optB88-vdW//rev-vdW-DF2 predicts that the decomposition of HF* to F* and H* on the (100) surface of RuAl, Al-terminated and precovered with 14.9 F per nm² (surface cell area 1.07 nm²) (remark: not checked against measurements; the surface itself rearranges; the layer rearranges into a higher form than its reference, and a lower one may exist) has an energy of reaction with all species adsorbed separately of -1.07 eV.
r2SCAN+rVV10//rev-vdW-DF2 gives the reaction Si3H8* → SiH3SiH2* + SiH3* on Si-terminated IrSi(011) (axes b < a < c) precovered with 8.9 Cl per nm² (surface cell area 1.57 nm²) (remark: not checked against measurements) an energy of reaction with all species adsorbed separately of -2.72 eV.
HSE06-D3(BJ)//r2SCAN+rVV10 gives the reaction O-H* + Ga(NEt2)3 → O-Ga(NEt2)2* + HNEt2 (first ligand exchange) on hydroxylated β-Ga2O3(010), with 5.8 terminal OH and 5.8 bridging OH per nm² (1.37 nm² cell) (remark: not checked against measurements; other bonds change too) a net reaction energy including product desorption, from separated reactants to separated products of 0.00 eV and a desorption energy of the gaseous product of 1.64 eV.
r2SCAN+rVV10//rev-vdW-DF2 gives the reaction AlClI3* → AlI3* + Cl* on Al/Cu-terminated η2-CuAl(001) (axes b < c < a) (remark: this method puts whole depositions too far uphill) an energy of reaction with all species adsorbed separately of -0.07 eV.
RPBE//rev-vdW-DF2 predicts that CH3CH* dissociation to CH2CH* + H* at the (100) surface of iridium (remark: not checked against measurements) has an energy of reaction with all species adsorbed separately of -0.25 eV.
r2SCAN+rVV10//rev-vdW-DF2 gives the reaction Si2H6* + F* → SiH3SiH2* + HF* on Mo/Si-terminated tetragonal MoSi2(110) (remark: not checked against measurements; an adsorbate has partly split) an energy of reaction with all species adsorbed separately of 0.55 eV.
r2SCAN+rVV10 gives the etch step (*NH)2(*O)Si(OH) + HF(g) + HF(g) → (*NH)2(*O)SiF + HF(g) + H2O(g) (HF replacing OH, with a second HF as the proton's relay) on amorphous Si2N2O terminated with 1.7 NH2, 3.4 OH and 3.4 NH groups per nm² (attack on the 1.62 Å bond of the Si with pre-reaction bonds to O (1.62, 1.66 Å) and N (1.70, 1.73 Å), in a cell of 1.18 nm²) (remark: not checked against measurements; its edge-sharing tetrahedra may be unusually reactive; one patch of a glass that a learned potential made; one site of one small amorphous model; the surface is metastable, as it has a lower form) a reaction energy ΔEr (free reactants → free products) of -0.28 eV, a ΔE_rxn from isolated reactants to adsorbed products (before desorption) of -1.16 eV and a ΔE_des for removal of both gas-phase products of 0.88 eV.
rev-vdW-DF2//r2SCAN+rVV10 gives the etch step (*Ge)(*GeH)GeBr2 + Br(g) → (*GeH)GeBr3 + *Ge• (Br• breaking the Ge-Ge back bond; once the site has reacted with 1 HBr) on Ge(110) with one H on each top Ge atom (1.36 nm² surface cell) (remark: not checked against measurements; without the halogen atom's spin-orbit coupling) an E(product) − E(separated reactants) of -2.39 eV.
RPBE//r2SCAN+rVV10 predicts that the ligand transfer F* + BCl3 → Cl* + BFCl2, which hands Cl to the added Zn atom (originally bonded to 5 F) on ZnF2(110) with one added ZnF2 unit (1.65 nm² cell) (remark: not checked against measurements; the product has a lower form) has a reaction energy ΔE = E(separated products) − E(separated reactants) of -1.13 eV and a product desorption energy of -0.26 eV.
RPBE//r2SCAN+rVV10 predicts that the ligand transfer F* + Hacac → acac* + HF, which hands acac to a top In atom (originally bonded to 3 O and 3 F) on F-covered bixbyite In2O3(111) with 3.4 F atoms per nm² (1.78 nm² surface cell) (remark: not checked against measurements; the ligand ends on another atom) has a reaction energy from the strongest-bound state located to the separated products of 0.48 eV.
ωB97M-V//r2SCAN+rVV10 gives the ligand transfer Cl* + HCOOH → HCOO* + HCl, which hands HCOO to a top Ga atom (originally bonded to 3 N and 2 Cl) on GaN(0001) with three Cl for every four top Ga atoms (1.05 nm² surface cell) (remark: not checked against measurements; other bonds change too; the polar slab has an unscreened field) an energy of reaction from the isolated reactants to the adsorbed products, without desorption of 0.56 eV.
RPBE//rev-vdW-DF2 gives CH2CNCCH* → CHCN* + CH2C* on Co/Si-terminated CoSi2(110) (remark: not checked against measurements) an energy of reaction with all species adsorbed separately of 0.11 eV.
rev-vdW-DF2//r2SCAN+rVV10 predicts that the etch step (*O)2(*SiCl)SiCl → the surface without it + SiCl2(g) (SiCl2 leaving, with its neighbour's Cl; O inserted in two of its back bonds) on Cl-terminated Si(100)-(2×1) (one Cl per dimer atom) (1.18 nm² surface cell) (remark: r2SCAN+rVV10 missed its lab check on desorption; for the first to leave a perfect terrace; other bonds change too) has a net energy change of the reaction ending in isolated products of 3.03 eV.
HSE06-D3(BJ)//r2SCAN+rVV10 predicts that the ligand transfer F* + Hhfac → hfac* + HF, which hands hfac to a top Si atom (originally bonded to 3 N and 1 F) on (0001) face of beta-Si3N4 bearing 6.0 fluorine atoms and 6.0 NH per square nanometer (1.50 nm² surface cell) (remark: not checked against measurements; the product has a lower form) has a reaction energy ΔE = E(separated products) − E(separated reactants) of 0.95 eV and a product desorption energy of 0.50 eV.
optB88-vdW//rev-vdW-DF2 gives the reaction of adsorbed Ta(CH3)2(NH2)Cl2 with adsorbed H to form adsorbed Ta(CH3)(NH2)Cl2 and CH4 on the N-terminated (10-11) surface of ε-TaN (remark: this method puts whole depositions too far uphill; a bond is so stretched that an adsorbate may be little more than its pieces) an energy of reaction with all species adsorbed separately of 0.02 eV.
r2SCAN+rVV10 predicts that the reaction O-H* + TiCl4 → O-TiCl3* + HCl (first ligand exchange) on hydroxylated anatase-phase TiO2 (001), terminal OH site density 4.7 per nm² (1.28 nm² surface cell) (remark: not checked against measurements) has an energy of reaction from isolated reactants to isolated products, at the best site identified of -0.54 eV.
r2SCAN+rVV10 gives the reaction ZnEt* → Zn* + Et* (further dissociation; following ZnEt2 → ZnEt* + Et*; the grafted Zn is bonded to three Rh of the surface) on uncovered Rh(111) surface (0.99 nm² surface cell) (remark: not checked against measurements; r2SCAN+rVV10's magnetism here may be an artefact) a reaction energy of 0.15 eV and a reaction energy into the product at the optimal site identified of -0.01 eV.
r2SCAN+rVV10//rev-vdW-DF2 gives HCO* → CH* + O* on Al/Cu-terminated θ-CuAl2(101) (remark: not checked against measurements; the surface itself rearranges) an energy of reaction with all species adsorbed separately of -1.55 eV.
optB88-vdW//rev-vdW-DF2 predicts that the surface step SiH3CH3(ads) → CH3(ads) + SiH3(ads) on Co/Si-terminated CoSi(100) with a preadsorbed Cp coverage of 1.9 nm⁻² (surface cell area 1.56 nm²) (remark: not checked against measurements; it may split as it lands) has an energy of reaction with all species adsorbed separately of 0.03 eV.
r2SCAN on r2SCAN+rVV10 geometries gives the reaction Si-Si + CH3OH → Si-OCH3 + H-Si of one molecule with one Si-Si bond in a-SiC:H (42 at.% H, Si40C44H60) (averaged over 3 representative bonds) (remark: the same calculation in r2SCAN+rVV10 missed its lab check on reaction energies; the glass is a bond-switching model; many such bonds gave no path) a reaction energy relative to the gas-phase molecule and the pristine glass (negative = exothermic) of 1.03 eV.
rev-vdW-DF2 predicts that SiH2I2(ad) → SiH2I(ad) + I(ad) on Ni/Si-terminated NiSi(111) precovered with 7.8 × 10¹⁴ Ni atoms/cm² (surface cell area 1.16 nm²) (remark: not checked against measurements; the surface itself rearranges; an adsorbate has partly split; an adsorbed state may be short-lived; it may split as it lands; a bond is so stretched that an adsorbate may be little more than its pieces) has an energy of reaction with all species adsorbed separately of -0.36 eV.
r2SCAN+rVV10//rev-vdW-DF2 gives Al–ligand bond cleavage in adsorbed Al(CH3CH(CH2)CH3)3Cl yielding surface-bound Al(CH3CH(CH2)CH3)2Cl and CH3CH(CH2)CH3 fragments on Al-terminated NiAl(100) (remark: this method puts whole depositions too far uphill) an energy of reaction with all species adsorbed separately of -1.06 eV.
RPBE//rev-vdW-DF2 gives the reaction CH3CH* → CH3* + CH* on Al-terminated Ni2Al3(10-11) (remark: not checked against measurements) an energy of reaction with all species adsorbed separately of -0.89 eV.
rev-vdW-DF2 predicts that the conversion of adsorbed Hf(NH2)I3 to adsorbed Hf(HI)(NH)I2 on the Hf/N-terminated HfN(100) surface (remark: this method puts whole depositions too far uphill) has an energy of reaction with all species adsorbed separately of 2.38 eV.